Computed values

Crystal; Case; Theory; Remark; Coating thickness t (highest atom of the surface before coating to highest atom of the monolayer, H ignored) [Å]
(111) face of bare copper; ordered monolayer of the carboxylic acid C7H6O2 (R-COOH → RCOO* + ½ H2, R = phenyl), 3.64 molecules per nm², 1 per cell; rev-vdW-DF2; this kind of calculation missed its lab check; 6.4
bare Co(0001); ordered monolayer of the phosphonic acid C8H19O3P (R-PO(OH)2 → RPO3* + H2, R = octyl), 3.81 molecules per nm², 1 per cell; rev-vdW-DF2; this kind of calculation missed its lab check; 10.0
clean alpha-Al2O3 (0001); ordered monolayer of the carboxylic acid C12H22O2 (R-COOH → RCOO* + H*, R = undec-10-enyl, H* on a surface anion), 3.41 molecules per nm², 2 per cell; rev-vdW-DF2; this kind of calculation missed its lab check; 11.3
unmodified HfO2(-111) in the monoclinic phase; ordered monolayer of the carboxylic acid C11H5F17O2 (R-COOH → RCOO* + H*, R = 1H,1H,2H,2H-perfluorodecyl, H* on a surface anion), 3.44 molecules per nm², 3 per cell; rev-vdW-DF2; this kind of calculation missed its lab check; 13.3